Computed values

Formula, Space group, Case, Method, Mean density of states in a window of roughly ±0.2 eV centred on EF [states/eV per atom]
Co2Pb5, "R-3m, no. 166", at the lattice parameters of Pt2Pb5, optB88-vdW, 0.877